{"formula": "Mg2Cd2ZnSe5", "sg": "P1", "case": "on the lattice of Mg2Cd2ZnS5", "xc": "HSE06", "computed energy band gap [eV]": 2.94}
{"formula": "SrAsF", "sg": "Cmcm", "case": "on the lattice of BaAsF", "xc": "HSE12", "computed energy band gap [eV]": 0.00}
{"formula": "rhombohedral Hg4Mg3Se7", "sg": "R3m", "case": "ordered, space group R3m, 43% unlike pairs", "xc": "OFR2", "remark": "doubtful: the gap is so narrow that the bands may be crossed or inverted", "computed energy band gap [eV]": 0.10}
{"formula": "InGaAlSb3", "sg": "Cm", "case": "+1.5% uniaxial strain along [001]", "xc": "GW (G₀W₀@r2SCAN)", "computed energy band gap [eV]": 1.07}
{"formula": "orthorhombic Pd3CoMn2", "sg": "Cmmm", "case": "lattice fixed to that of Mn2CoNi3", "xc": "r2SCAN", "computed energy band gap [eV]": 0.00}
{"formula": "Sn4ZrS10", "sg": "P-3m1", "xc": "HSE06", "computed energy band gap [eV]": 1.82}
{"formula": "orthorhombic BeHg3S4", "sg": "Amm2", "xc": "HSE06", "computed energy band gap [eV]": 1.21}
{"formula": "SnTiTeS3", "case": "two-dimensional (2D) nanosheet, lattice fixed to that of ZrSnTeS3", "xc": "HSE06", "computed energy band gap [eV]": 0.00}
{"formula": "hexagonal Ga4SbAs3", "sg": "P63mc", "xc": "SCAN", "computed energy band gap [eV]": 0.23, "measured": "GaAs0.75Sb0.25 (alloy, F-43m): band gap = 1.08 eV (film, 300 K, photoemission)"}
{"formula": "Ge2Bi2S5", "sg": "P-3m1", "case": "+2.4% biaxial strain in the (0001) plane", "xc": "r2SCANh", "computed energy band gap [eV]": 0.83}
{"formula": "triclinic C6H4ClBi3", "sg": "P-1", "xc": "HSE06+D3(BJ)", "computed energy band gap [eV]": 0.59}
{"formula": "In2SnF4", "sg": "I4/mmm", "xc": "GW (G₀W₀@PBEsol)", "computed energy band gap [eV]": 1.87}